Simulation summary

formula, system, theory, remark, result
bare Cu(111), "tris(dimethylamino)silane adsorbed on a full inhibitor layer of butanethiol (bound by BuSH → C4H9S* + ½ H2; 6.1 per nm²), 1.48 nm² cell", transition-state theory on optB88-vdW//r²SCAN+rVV10, not checked against measurements; with estimated vibrations, "lg(k_des/s⁻¹), molecular desorption, T = 150 °C 12.0"
amorphous SiO2 with 4.1×10¹⁴ OH/cm², "bis(ethylcyclopentadienyl)ruthenium adsorbed on a full inhibitor layer of octylphosphonic acid (bound by OctPO3H2 + OH* → PC8H18O3* + H2O; 4.1 per nm²), 1.45 nm² surface unit cell", transition-state theory on optB88-vdW//r²SCAN+rVV10, not checked against measurements; one patch of a glass that a learned potential made; the slab has a lower form; with estimated vibrations, "lg(k_des/s⁻¹), molecular desorption, T = 150 °C 9.6; lg(k_des/s⁻¹), molecular desorption, T = 250 °C 11.3; lg(k_des/s⁻¹), molecular desorption, T = 350 °C 12.4"